DFT results

We ran ωB97X-D3(BJ) on the gas-phase formation of Ti(CH3)(NH2)2Cl and HCl from Ti(CH3)(NH2)Cl2 and NH3 by protonolysis and found that its Ti-Cl distance (reacting bond in the first reactant) is 2.20 Å, its Ti-Cl Mayer bond order (reacting bond in the first reactant) is 1.08, its Hirshfeld charge on the Ti in the first reactant is 0.49 e, its H-N distance (reacting bond in the second reactant) is 1.01 Å and its H-N Mayer bond order (reacting bond in the second reactant) is 1.00.